hydroxylated low-cristobalite SiO₂(101) with 4.9 non-geminal silanols per nm², etch step (*O)SiF3 + H2O(g) → *OH + SiF3(OH)(g) (H2O breaking the last Si-O back bond; once the site has reacted with 2 HF), 1.63 nm² surface cell by ωB97M-V//r2SCAN+rVV10 (remark: r2SCAN+rVV10 missed its lab check on barriers) -> activation barrier (from the adsorbed state) 1.41 eV, transition-state energy (relative to the separated reactants) 0.78 eV, reverse barrier (from the adsorbed products) 1.05 eV
H-terminated Si(100)-(2×1) (one H per dimer atom), etch step (*O)(*Si)(*SiH)SiF + HF(g) + H2O(g) → (*Si)(*SiH)SiF2···*OH + H2O(g) (HF adding across the Si-O back bond, with H2O as the proton's relay; O inserted in one of its back bonds), 1.18 nm² surface cell by r2SCAN+rVV10 (remark: this method missed its lab check on barriers) -> activation barrier (from the adsorbed state) 0.66 eV, transition-state energy (relative to the separated reactants) -0.30 eV, reverse barrier (from the adsorbed products) 0.14 eV